DFT results

rSCAN run on SnO2, ultrathin sheet, +1% uniaxial strain in its plane, at right angles to a shortest lattice vector finished: mean electron effective mass = 0.35 m_e
RPBE run on AlNbTiC [#164], +1.5% biaxial strain in the (0001) plane finished: density of states within about 0.2 eV of the Fermi level = 0.325 states/eV per atom
PET-OMat-S (machine-learned potential) run on ordered In0.75Ga0.25N [#6] finished: bulk modulus = 127 GPa
PBE+D3(BJ) run on PtHfS2Se2 [#10] (remark: without LO-TO splitting) finished: highest zone-center phonon frequency = 318 cm-1
GGA-PBE run on ordered MoS0.5Se1.5, ultrathin sheet (remark: doubtful) finished: electron affinity = 3.68 eV
GGA-PBE run on TaTiO4 [#65], -1% uniaxial strain along [010] finished: computed band gap = 0.00 eV
GGA-PBE run on InTl2SbS4 [#111] finished: volume = 30.2 Å³/atom
PET-MAD-S 1.6 (machine-learned potential) run on BiK2SbTe4 [#12] finished: bulk modulus = 25 GPa